Simulation summary

At the PET-OMat-S (machine-learned potential) level, monoclinic Ti5Nb2N7 [C2/m, no. 12] shows a volume of 10.0 A^3/atom. According to DFT (PBE), rhombohedral MoCo3GeSi3 [R3, no. 146] has a density of states N(E) averaged over approximately EF ± 0.2 eV of 0.770 states/eV per atom. According to PBE+U, GdIrRh2Ge2 [Imma] has a net magnetic moment μ of 1.18 μB/atom. According to PBE+D3(BJ), AlB7N8 [Cm] has a calculated smallest direct gap of 2.070 eV. At the DFT (PBEsol) level, cubic Ba2ZrMoO6 [Fm-3m, no. 225] (ε_[111] = -3.6%, uniaxial) shows a net magnetic moment μ of 0.05 μB/atom. According to PET-OMat-S (machine-learned potential), tetragonal CoFeN2 [P-4m2, no. 115] ((001)-plane biaxial strain: +2.4%, cell clamped out of plane) has a softest optical mode frequency at q = 0 (negative if unstable) of 142.5 cm⁻¹. According to PBE+U, HgNiP2O7 [C2/c] has a net magnetic moment μ of 0.18 μB/atom. According to DFT (PBEsol), Cs2ScAgCl6 [P4/mmm] (P4/mmm order with 67% unlike pairs) has an energy relative to the Fm-3m ordering of 18.73 meV per atom. At the r2SCAN meta-GGA level, CdNiF4 [P4/mmm] (remark: not the ground state) shows a net magnetic moment μ of 0.00 μB/atom. At the DFT (PBEsol) level, trigonal ordered Hf1.5Ti1.5C2 [P3m1, no. 156] shows a ΔEf of -0.75 eV atom⁻¹. According to DFT (PBEsol), RhIrO4 [Pmn21] (+1.5% uniaxial strain along [100]) has an a of 3.171 angstrom, a unit-cell parameter b of 8.902 angstrom, a c lattice constant of 4.456 angstrom, a theoretical density of 9.480 g/cc, an average nearest-neighbor distance of 1.943 angstrom and a min. Rh–1NN distance of 1.934 angstrom. At the r²SCAN+rVV10+SOC level, rhombohedral CsAsF6 [R-3, no. 148] (keeping the RbAsF6 lattice) shows a me* of 0.87 m_e.